gas-phase reaction SiH2(NHtBu)2 + H2O → SiH2(NHtBu)(OH) + tBuNH2 by transition-state theory on ωB97M-V//PBE0-D3(BJ) (remark: not checked against measurements; the barrier from the reactants' complex may be much higher) => log10 k_eff (s⁻¹) per molecule at 100 Pa co-reactant pressure and 200 °C -6.4, log10 k_eff (s⁻¹) per molecule at 100 Pa co-reactant pressure and 300 °C -4.9, log10 k_eff (s⁻¹) per molecule at 100 Pa co-reactant pressure and 400 °C -3.9
gas-phase reaction Co(Me-amd)3 + H2O → Co(OH)(Me-amd)2 + HMe-amd, Me-amd: N,N'-dimethylacetamidinato by transition-state theory on ωB97M(2)//PBE0-D3(BJ) (remark: not checked against measurements; the saddle lies below the separated products; far from the other functionals; the products need a change of spin; the barrier from the reactants' complex may be much higher) => log10 k_eff (s⁻¹) per molecule at 100 Pa co-reactant pressure and 200 °C -3.7, log10 k_eff (s⁻¹) per molecule at 100 Pa co-reactant pressure and 300 °C -2.7, log10 k_eff (s⁻¹) per molecule at 100 Pa co-reactant pressure and 400 °C -1.9
gas-phase reaction Mo(OMe)6 + H2O → Mo(OH)(OMe)5 + MeOH by transition-state theory on ωB97M(2)//PBE0-D3(BJ) (remark: not checked against measurements; the barrier from the reactants' complex may be much higher) => log10 k_eff (s⁻¹) per molecule at 100 Pa co-reactant pressure and 200 °C -5.6, log10 k_eff (s⁻¹) per molecule at 100 Pa co-reactant pressure and 300 °C -4.3, log10 k_eff (s⁻¹) per molecule at 100 Pa co-reactant pressure and 400 °C -3.4
gas-phase reaction V(NEtMe)4 + HF → VF(NEtMe)3 + HNEtMe by transition-state theory on r²SCAN-D4//PBE0-D3(BJ) (remark: not checked against measurements; the reactants first form a complex; the barrier from the reactants' complex may be much higher) => log10 k_eff (s⁻¹) per molecule at 100 Pa co-reactant pressure and 200 °C 6.3, log10 k_eff (s⁻¹) per molecule at 100 Pa co-reactant pressure and 300 °C 5.5, log10 k_eff (s⁻¹) per molecule at 100 Pa co-reactant pressure and 400 °C 5.0